First-principles data

cubic Ni2SiO4 (space group Fd-3m, #227), double counting: following, bands: r2scan, kelvin: 600, wavelength: 633
functional: r2SCAN+DMFT at 600 K with no U on the anions, paramagnetic, at long wavelengths
long-wave refractive index by DMFT: 1.83
experiment: Ni2SiO4 (orthorhombic, Pnma): refractive index = 1.976 (at 589 nm, least principal value)

spinel Ni2GeO4
functional: r2SCAN+DMFT at 600 K with no U on the anions, paramagnetic, at long wavelengths
long-wave refractive index by DMFT: 1.999